First-principles data

Crystal	Space group	Method	Result
BaB2O4	R3c	HSE06	computed minimum direct energy gap 6.679 eV
Sr8AuN4	R-3m	SCAN+rVV10	mean density of states in a window of roughly ±0.4 eV centred on EF 0.243 states/eV per atom